DFT results

[r2SCAN+rVV10] Sb_n cluster (n = 3) on silylated α-cristobalite SiO₂(101) (OSiMe3 coverage 2.4 nm⁻², OH coverage 2.4 nm⁻²), no reaction with the surface (remark: this method missed its lab check; may include a change of the surface itself; an atom lies within the surface; the flat form isn't level): ΔE(upright or heaped − flat-lying) = -0.11 eV
[RPBE] clean RuAl(110) surface with an adsorbed Mn_5 cluster, no reaction with the surface (remark: the same calculation in r2SCAN+rVV10 missed its lab check): ΔE(upright or heaped − flat-lying) = 1.60 eV
[DFT (PBEsol)] Nb_4 cluster on the clean W-terminated WC(0001) surface, no reaction with the surface (remark: the same calculation in r2SCAN+rVV10 missed its lab check): ΔE(upright or heaped − flat-lying) = 0.86 eV
[DFT (PBEsol)] Mn6 cluster on Mo(110), no reaction with the surface (remark: the same calculation in r2SCAN+rVV10 missed its lab check): ΔE(upright or heaped − flat-lying) = 1.07 eV
[DFT (PBEsol)] a 6-atom In cluster on monolayer 1T-PtSe2, unreacted with the surface (remark: the same calculation in r2SCAN+rVV10 missed its lab check): ΔE(upright or heaped − flat-lying) = 0.30 eV
[rev-vdW-DF2] a 5-atom Ni cluster on Si(111), with one CH3 on each top Si atom, unreacted with the surface (remark: the same calculation in r2SCAN+rVV10 missed its lab check; an atom lies within the surface; the lowest form lies wholly beneath the top layer; a larger cell may hold a lower, longer shape; the flat form isn't level): ΔE(upright or heaped − flat-lying) = -0.13 eV
[RPBE] a 6-atom Al cluster on bare TaC(100), unreacted with the surface (remark: the same calculation in r2SCAN+rVV10 missed its lab check): ΔE(upright or heaped − flat-lying) = -0.05 eV
[r2SCAN+rVV10] Au_3/m-HfO₂(-111) with 2.3 terminal OH/nm² and 2.3 bridging OH/nm², no reaction with the surface (remark: this method missed its lab check): ΔE(upright or heaped − flat-lying) = 0.71 eV
[RPBE] Re5 cluster on Ag(111), no reaction with the surface (remark: the same calculation in r2SCAN+rVV10 missed its lab check; rests on an intact structure that is metastable against reacting with the surface; the flat form isn't level): ΔE(upright or heaped − flat-lying) = -1.03 eV
[DFT (PBEsol)] Sn 3-atom cluster supported on TiN(111) with a complete O layer occupying the next layer of N sites, no reaction with the surface (remark: the same calculation in r2SCAN+rVV10 missed its lab check; an idealized termination): ΔE(upright or heaped − flat-lying) = 0.96 eV
[rev-vdW-DF2] α-MoO₃(010)-supported Mo_6 cluster (bare support), no reaction with the surface (remark: the same calculation in r2SCAN+rVV10 missed its lab check; an atom lies within the surface; a larger cell may hold a lower, longer shape): ΔE(upright or heaped − flat-lying) = -0.36 eV
[DFT (PBEsol)] clean MgO(100) surface with an adsorbed Mn_4 cluster, no reaction with the surface (remark: the same calculation in r2SCAN+rVV10 missed its lab check): ΔE(upright or heaped − flat-lying) = -0.32 eV
[r2SCAN+rVV10] In5 cluster on Pt(111), no reaction with the surface (remark: this method missed its lab check; a larger cell may hold a lower, longer shape; the program warned about an electronic state; the heaped form may be barely stable, or a saddle): ΔE(upright or heaped − flat-lying) = 1.39 eV
[RPBE] Mg6 cluster on Al(111), no reaction with the surface (remark: the same calculation in r2SCAN+rVV10 missed its lab check): ΔE(upright or heaped − flat-lying) = 0.17 eV
[HSE06+D3(BJ)//r2SCAN+rVV10] a 6-atom Pd cluster on monolayer 1T-HfS2, unreacted with the surface (remark: the same calculation in r2SCAN+rVV10 missed its lab check; a larger cell may hold a lower, longer shape): ΔE(upright or heaped − flat-lying) = 0.17 eV
[DFT (PBEsol)] cobalt cluster (n = 6) on a bare monoclinic-phase ZrO₂(-111) substrate, no reaction with the surface (remark: the same calculation in r2SCAN+rVV10 missed its lab check; the flat form isn't level): ΔE(upright or heaped − flat-lying) = -0.52 eV
[HSE06+D3(BJ)//r2SCAN+rVV10] cluster of 2 Nb atoms on a WS₂ monolayer, no reaction with the surface (remark: the same calculation in r2SCAN+rVV10 missed its lab check): ΔE(upright or heaped − flat-lying) = 1.24 eV
[DFT (PBEsol)] cluster of 4 Re atoms on a MoSe₂ monolayer, no reaction with the surface (remark: the same calculation in r2SCAN+rVV10 missed its lab check; rests on an intact structure that is metastable against reacting with the surface): ΔE(upright or heaped − flat-lying) = -1.32 eV
[DFT (PBEsol)] clean RuO₂(110) surface with an adsorbed Pd_4 cluster, no reaction with the surface (remark: the same calculation in r2SCAN+rVV10 missed its lab check; the slab's magnetism may be an artefact): ΔE(upright or heaped − flat-lying) = 0.55 eV
[DFT (PBEsol)] a 3-atom Sn cluster on bare Ge(100), with buckled dimers (p(2×2)), unreacted with the surface (remark: the same calculation in r2SCAN+rVV10 missed its lab check; the flat form isn't level): ΔE(upright or heaped − flat-lying) = 1.68 eV
[r2SCAN+rVV10] 1T-SnS₂-monolayer-supported Zn4 cluster, no reaction with the surface (remark: this method missed its lab check; the flat form isn't level): ΔE(upright or heaped − flat-lying) = 0.19 eV
[DFT (PBEsol)] 3-atom indium cluster supported on β-Si₃N₄(10-10) bearing 4.5 NH₂ and 4.5 NH per square nanometre, no reaction with the surface (remark: the same calculation in r2SCAN+rVV10 missed its lab check; may include a change of the surface itself; the flat form isn't level): ΔE(upright or heaped − flat-lying) = 0.14 eV
[RPBE] clean NiAl(110) surface with an adsorbed Mn_3 cluster, no reaction with the surface (remark: the same calculation in r2SCAN+rVV10 missed its lab check): ΔE(upright or heaped − flat-lying) = 0.96 eV
[r2SCAN+rVV10] cluster of 5 Pt atoms on a MoTe₂ monolayer, no reaction with the surface (remark: this method missed its lab check): ΔE(upright or heaped − flat-lying) = -0.78 eV
[r2SCAN+rVV10] clean GaAs(110) surface with an adsorbed In_6 cluster, no reaction with the surface (remark: this method missed its lab check; the flat form isn't level): ΔE(upright or heaped − flat-lying) = 0.59 eV
[rev-vdW-DF2] a 4-atom Zn cluster on monolayer MoS2, unreacted with the surface (remark: the same calculation in r2SCAN+rVV10 missed its lab check): ΔE(upright or heaped − flat-lying) = -0.03 eV
[r2SCAN+rVV10] 5-atom W cluster on bare C54 TiSi₂, (001) face, no reaction with the surface (remark: this method missed its lab check; rests on an intact structure that is metastable against reacting with the surface; the thin slab distorts; the surface is metastable, as it has a lower form): ΔE(upright or heaped − flat-lying) = -0.35 eV
[DFT (PBEsol)] Ru_n (n = 2) on a fluorinated α-Al₂O₃(0001) slab with 15.3 bridging F per nm², no reaction with the surface (remark: the same calculation in r2SCAN+rVV10 missed its lab check): ΔE(upright or heaped − flat-lying) = -0.03 eV
[r2SCAN+rVV10] clean TiC(100) surface with an adsorbed Zn_6 cluster, no reaction with the surface (remark: this method missed its lab check; a larger cell may hold a lower, longer shape): ΔE(upright or heaped − flat-lying) = 0.01 eV
[r2SCAN+rVV10] W_6 on clean hexagonal La₂O₃(0001), no reaction with the surface (remark: this method missed its lab check; rests on an intact structure that is metastable against reacting with the surface; the flat form isn't level): ΔE(upright or heaped − flat-lying) = -0.87 eV
[DFT (PBEsol)] Sn3 cluster on Ir(111), no reaction with the surface (remark: the same calculation in r2SCAN+rVV10 missed its lab check): ΔE(upright or heaped − flat-lying) = 2.44 eV
[DFT (PBEsol)] a 4-atom Zn cluster on bare θ-TaN(0001), ending in Ta, unreacted with the surface (remark: the same calculation in r2SCAN+rVV10 missed its lab check; a larger cell may hold a lower, longer shape; the heaped form may be barely stable, or a saddle): ΔE(upright or heaped − flat-lying) = 1.21 eV